r2SCAN meta-GGA run on amorphous mixed oxide of indium, gallium and zinc in the atomic proportions 2:3:1, O atom (bonded to 2 In and 1 Ga; 3.63 Å from the defect) at an O vacancy with one H 2.5 Å away (charge -1; as H on metal; the missing O was bonded to 2 In, 1 Ga and 1 Zn; the metals nearest to the vacant site are In at 1.6 Å, Ga at 1.7 Å, Zn at 2.3 Å, In at 2.6 Å and In at 3.5 Å) (remark: such values missed their lab check; a learned potential made the glass; metals trap two of the electrons, and in HSE06 such forms are almost never as stable as charge +1) finished: NQCC C_Q for ¹⁷O = 5.61 MHz, η (EFG) = 0.46
LAK on r2SCAN geometries run on amorphous mixed oxide of indium, gallium and zinc in the atomic proportions 2:1:1, O atom (bonded to 3 In; 2.97 Å from the defect) at an O vacancy (charge +2; the missing O was bonded to 2 In, 1 Ga and 1 Zn; nearest metals In at 2.1 Å, Ga at 2.4 Å, In at 2.7 Å, Zn at 2.7 Å and In at 3.5 Å) (remark: such values missed their lab check; a learned potential made the glass) finished: NQCC C_Q for ¹⁷O = 4.41 MHz
r2SCAN meta-GGA run on amorphous indium zinc oxide with an atomic In:Zn ratio of 1:3, O atom (bonded to 2 In and 2 Zn at 1.93 to 2.24 Å), defect-free, melt-quenched sample 6 (remark: such values missed their lab check; a learned potential made the glass) finished: NQCC C_Q for ¹⁷O = 1.08 MHz, η (EFG) = 0.41
HSE06 on r2SCAN geometries run on amorphous indium gallium oxide with an atomic In:Ga ratio of 1:2, O atom (bonded to 2 In and 1 Ga; 2.90 Å from the defect) at an O vacancy holding one H (charge +1; as H on metal; the missing O was bonded to 2 In and 1 Ga; nearest metals Ga at 1.7 Å, In at 2.1 Å, In at 2.3 Å, Ga at 3.4 Å and Ga at 3.5 Å) (remark: such values missed their lab check; a learned potential made the glass) finished: NQCC C_Q for ¹⁷O = 5.02 MHz
HSE06 on r2SCAN geometries run on amorphous indium zinc oxide with an atomic In:Zn ratio of 2:1, O atom (bonded to 3 In; 3.07 Å from the defect) at an O vacancy holding one H (charge -1; as H on metal; the missing O was bonded to 3 In; nearest metals In at 1.8 Å, In at 2.1 Å, In at 2.7 Å, In at 3.5 Å and In at 3.6 Å) (remark: such values missed their lab check; a learned potential made the glass; it may ionize in a larger cell; metals trap two of the electrons, and in HSE06 such forms are almost never as stable as charge +1) finished: NQCC C_Q for ¹⁷O = 5.54 MHz
r2SCAN meta-GGA run on amorphous In-Ga-Zn oxide (In:Ga:Zn = 2:1:2), O atom (bonded to 1 In and 2 Ga at 1.83 to 2.09 Å), defect-free, quenched sample 5 (remark: such values missed their lab check; a learned potential made the glass) finished: NQCC C_Q for ¹⁷O = 5.43 MHz, η (EFG) = 0.06
HSE06 on r2SCAN geometries run on amorphous In-Ga-Zn oxide (In:Ga:Zn = 3:2:1), O atom (bonded to 2 In and 1 Ga; 2.84 Å from the defect) at an O vacancy holding two H (charge 0; as two H on metals; the missing O was bonded to 2 In and 1 Ga; nearest metals Ga at 2.0 Å, In at 2.0 Å, In at 2.2 Å, Ga at 3.2 Å and Ga at 3.4 Å) (remark: such values missed their lab check; a learned potential made the glass) finished: NQCC C_Q for ¹⁷O = 4.89 MHz
r2SCAN meta-GGA run on amorphous indium zinc oxide with an atomic In:Zn ratio of 5:1, O atom (bonded to 3 In; 2.28 Å from the defect) at an O vacancy (charge +2; the missing O was bonded to 3 In; nearest metals In at 1.9 Å, In at 2.1 Å, In at 3.0 Å, In at 3.6 Å and In at 3.7 Å) (remark: such values missed their lab check; a learned potential made the glass; includes a lasting rearrangement of the glass) finished: NQCC C_Q for ¹⁷O = 5.64 MHz, η (EFG) = 0.58